Simulation summary

Formula, System, Functional, Remark, Result
bare W(110) slab, "reaction HfCpCl3 → C5H4Cl3Hf* + H* (by C-H scission; HfCpCl3 = trichloro(cyclopentadienyl)hafnium) at a full inhibitor layer of butanethiol (bound by BuSH → C4H9S* + ½ H2; 6.1 per nm²), less one molecule per cell,, lateral cell area: 1.48 nm²", optB88-vdW//r²SCAN+rVV10, "not checked against measurements; the inhibitors move aside, over an unknown barrier; the reference layer relaxed to a lower form", "transition-state energy (relative to the separated reactants) 1.02 eV; activation barrier (from the adsorbed state) 1.68 eV; shift of the transition-state energy by the inhibitor (inhibited less uninhibited surface, each at its best site) 3.22 eV; reaction energy (from the separated reactants to the adsorbed products) -0.20 eV"
bare Ru(0001) slab, "reaction Ru(EtCp)2 → C14H17Ru* + H* (by C-H scission; Ru(EtCp)2 = bis(ethylcyclopentadienyl)ruthenium) at a full inhibitor layer of (3-aminopropyl)triethoxysilane (bound by APTES → SiC9H22NO3* + ½ H2; 1.3 per nm²), lateral cell area: 1.57 nm²", rev-vdW-DF2//r²SCAN+rVV10, "not checked against measurements; the inhibitors move aside, over an unknown barrier", "transition-state energy (relative to the separated reactants) 0.07 eV; activation barrier (from the adsorbed state) 0.90 eV; shift of the transition-state energy by the inhibitor (inhibited less uninhibited surface, each at its best site) 1.91 eV; reaction energy (from the separated reactants to the adsorbed products) -0.84 eV"
bare Cu(111), "reaction Hf(NMe2)4 → Hf(NMe2)3* + NMe2* (Hf(NMe2)4 = tetrakis(dimethylamido)hafnium) at a full inhibitor layer of isopropanol (bound by iPrOH → C3H7O* + ½ H2; 3.4 per nm²), less one molecule per cell,, 1.48 nm² cell", optB88-vdW//r²SCAN+rVV10, "not checked against measurements; an unconfirmed saddle; the inhibitors move aside, over an unknown barrier", transition-state energy (relative to the separated reactants) 0.36 eV; activation barrier (from the adsorbed state) 1.49 eV
bare TiN(100) surface, "reaction MoCl5 → MoCl4* + Cl* at a full inhibitor layer of p-toluidine (bound by toluidine → C7H8N* + ½ H2; 5.6 per nm²), less one molecule per cell,, lateral cell area: 1.78 nm²", optB88-vdW//r²SCAN+rVV10, "not checked against measurements; from a constrained structure, not a true saddle; the top may be a constrained point on the way into the layer", "transition-state energy (relative to the separated reactants) 1.10 eV; shift of the transition-state energy by the inhibitor (inhibited less uninhibited surface, each at its best site) 6.17 eV"
a-HfO2 (6.7 OH/nm²), "reaction Hf(NMe2)4 → HfC8H24N4(H)* (in which the surface's O-H bond parts, with what it took from the surface in brackets; Hf(NMe2)4 = tetrakis(dimethylamido)hafnium) at a full inhibitor layer of (3-aminopropyl)triethoxysilane (bound by APTES + H* → SiC7H18NO2* + C2H6O; 1.7 per nm²), less one molecule per cell,, lateral cell area: 1.19 nm²", rev-vdW-DF2//r²SCAN+rVV10, "not checked against measurements; from a constrained structure, not a true saddle; one patch of a glass that a learned potential made; the reference layer relaxed to a lower form", transition-state energy (relative to the separated reactants) -0.88 eV; activation barrier (from the adsorbed state) 0.32 eV
amorphous SiO2 with 4.1 OH per nm², "reaction [C6H5O]* + Ru(EtCp)2 → EtCp* + [C6H5O]Ru(EtCp) (Ru(EtCp)2 = bis(ethylcyclopentadienyl)ruthenium) at a full inhibitor layer of phenol (bound by phenol + OH* → C6H5O* + H2O; 4.1 per nm²), less one molecule per cell,, 1.45 nm² cell", r²SCAN+rVV10, "not checked against measurements; from a constrained structure, not a true saddle; one patch of a glass that a learned potential made; the slab has a lower form", transition-state energy (relative to the separated reactants) 3.69 eV; activation barrier (from the adsorbed state) 4.60 eV
amorphous Si3N4 with 4.3 NH2 and 4.3 NH per nm², "reaction [C2H4S2]H* + Ru(EtCp)2 → [C2H4S2]Ru(EtCp)* + EtCpH (Ru(EtCp)2 = bis(ethylcyclopentadienyl)ruthenium) at a full inhibitor layer of 1,2-ethanedithiol (bound by ethanedithiol + NH2* → C2H5S2* + NH3; 3.4 per nm²), 1.16 nm² cell", r²SCAN+rVV10, not checked against measurements; its edge-sharing tetrahedra may be unusually reactive; one patch of a glass that a learned potential made; the reference layer relaxed to a lower form; the slab has a lower form, transition-state energy (relative to the separated reactants) 0.93 eV; reaction energy (from the separated reactants to the adsorbed products) -0.14 eV; reaction energy (from the separated reactants to the separated products) 0.44 eV
"wz-CoO(0001) with 5.7 bridging OH nm⁻², as a model of the native oxide on cobalt", "reaction Ru(tmm)(CO)3 → C7H5O3Ru* + H* (by C-H scission, and then H2O leaves to the gas; Ru(tmm)(CO)3 = tricarbonyl(trimethylenemethane)ruthenium) at a full inhibitor layer of butylphosphonic acid (bound by BuPO3H2 → PC4H10O3* + H*; 2.8 per nm²), less one molecule per cell,, lateral cell area: 1.40 nm²", optB88-vdW//r²SCAN+rVV10, "not checked against measurements; from a constrained structure, not a true saddle; the highest top is that of the by-product's leaving; the true top may be higher; this method nearly closes the oxide's gap", "transition-state energy (relative to the separated reactants) 0.82 eV; activation barrier (from the adsorbed state) 2.02 eV; energy of an earlier top, at which the bonds change (relative to the separated reactants) 0.18 eV"
amorphous Al2O3 with adsorbed O-Ru(EtCp)* (OH density 7.2 per nm²) from the reaction of Ru(EtCp)(dmpd) with O-H* that releases dimethylpentadiene (Hdmpd), "reaction Ru(EtCp)* + H2 → RuH(EtCp)* + H* (with that H on an atom that held the fragment), lateral cell area: 1.11 nm²", HSE06-D3(BJ)//r²SCAN+rVV10, not checked against measurements; one patch of a glass that a learned potential made; the slab has a lower form, transition-state energy (relative to the separated reactants) 0.69 eV; reaction energy (from the separated reactants to the adsorbed products) 0.00 eV
"Si(100)-(2×1), with one OH and one H on each dimer, and every OH on the same side of the row", "reaction O-[C3H9Si]* + MoCl5 → O-MoCl4* + [C3H9Si]Cl at a full inhibitor layer of (dimethylamino)trimethylsilane (bound by SiMe3(NMe2) + H* → SiC3H9* + C2H7N; 3.4 per nm²), less one molecule per cell,, 1.18 nm² cell", r²SCAN+rVV10, not checked against measurements; an unconfirmed saddle; its electronic state is in doubt, transition-state energy (relative to the separated reactants) 0.99 eV
"bare WC(0001), W termination", "reaction HfCl4 → HfCl3* + Cl* at a full inhibitor layer of (dimethylamino)trimethylsilane (bound by SiMe3(NMe2) → SiC4H12N* + CH3*; 1.1 per nm²), lateral cell area: 0.88 nm²", optB88-vdW//r²SCAN+rVV10, not checked against measurements, transition-state energy (relative to the separated reactants) -1.72 eV; activation barrier (from the adsorbed state) 0.12 eV; reaction energy (from the separated reactants to the adsorbed products) -1.71 eV
bare Mo(110), "reaction [C6H6N]* + Si(OH)(OtBu)3 → OH* + [C6H6N]Si(OtBu)3* (Si(OH)(OtBu)3 = tris(tert-butoxy)(hydroxy)silane) at a full inhibitor layer of aniline (bound by aniline → C6H6N* + ½ H2; 2.6 per nm²), less one molecule per cell,, 1.54 nm² cell", r²SCAN+rVV10, not checked against measurements, transition-state energy (relative to the separated reactants) 0.02 eV; activation barrier (from the adsorbed state) 1.48 eV; reaction energy (from the separated reactants to the adsorbed products) -1.18 eV
amorphous MoO3 with 4.1 OH per nm² (a model of molybdenum's native oxide), "reaction Ru(EtCp)2 → C14H17Ru* + H* (by C-H scission; Ru(EtCp)2 = bis(ethylcyclopentadienyl)ruthenium) at a full inhibitor layer of ethanol (bound by EtOH + OH* → C2H5O* + H2O; 3.4 per nm²), less one molecule per cell,, 1.46 nm² cell", r²SCAN+rVV10, "not checked against measurements; from a constrained structure, not a true saddle; its electronic state is in doubt; one patch of a glass that a learned potential made", "transition-state energy (relative to the separated reactants) 0.11 eV; shift of the transition-state energy by the inhibitor (inhibited less uninhibited surface, each at its best site) 0.06 eV"
"hydroxylated monoclinic ZrO2(-111), with 4.5 bridging OH per nm²", "reaction O-[C5H13O2Si]* + MoCl5 → O-MoCl4* + [C5H13O2Si]Cl* at a full inhibitor layer of trimethoxy(propyl)silane (bound by Si(nPr)(OMe)3 + H* → SiC5H13O2* + CH4O; 2.3 per nm²), less one molecule per cell,, 1.33 nm² cell", optB88-vdW//r²SCAN+rVV10, not checked against measurements; an unconfirmed saddle; other bonds change too, transition-state energy (relative to the separated reactants) -0.85 eV; activation barrier (from the adsorbed state) 0.74 eV
"non-crystalline RuO2 skin on Ru(0001) carrying 3.8 OH groups per nm² (native oxide of ruthenium, modelled)", "reaction O-H* + Ru(EtCp)2 → O-Ru(EtCp)* + EtCpH (Ru(EtCp)2 = bis(ethylcyclopentadienyl)ruthenium) at a full inhibitor layer of acetylacetone (enol) (bound by Hacac + OH* → C5H7O2* + H2O; 2.5 per nm²), lateral cell area: 1.57 nm²", r²SCAN+rVV10, not checked against measurements; one patch of a glass that a learned potential made, "transition-state energy (relative to the separated reactants) 2.39 eV; activation barrier (from the adsorbed state) 3.75 eV; shift of the transition-state energy by the inhibitor (inhibited less uninhibited surface, each at its best site) 2.11 eV; reaction energy (from the separated reactants to the adsorbed products) 1.86 eV; reaction energy (from the separated reactants to the separated products) 1.21 eV"